Simulation summary

## LiOH (space group P4/nmm), sheet, 3 layers
rev-vdW-DF2 results
remark: doubtful
computed smallest direct gap: 3.589 eV

## WSSe (space group Cm), two-dimensional (2D) nanosheet, 2 layers
optB88-vdW results
remark: doubtful
ionization potential: 5.25 eV

## GaAl3Sr4Ge4 (space group P-6m2)
SevenNet-l3i5 (machine-learned potential) results
formation energy: -0.49 eV/atom

## AlGaO3 (space group R-3), (0001)-oriented surface, 17.7 Å film
PBE results
remark: doubtful: it includes the strain energy of another functional's geometry
surface energy: 1.01 J/m2

## IrPtSi2 (space group Pmn21), Ru substituting for Ir, 25% Ru
PBE results
remark: doubtful: the average over energy may be far from the value at the Fermi level itself, and can even change the other way
density of states within about 0.4 eV of the Fermi level: 0.195 states/eV per atom

## MgC2 (space group I4/mmm), (001)-oriented surface, 11.3 Å film
PBE results
ionization potential: 6.77 eV

## Al5P3As2 (space group R3m), (11-20)-oriented surface, 3.9 Å film
r2SCAN results
electron affinity: 3.69 eV

## PdBa2O3 (space group Immm), F_{O} defect (next to 1 Pd), 1 in 15
PBEsol results
substitution energy: -1.47 eV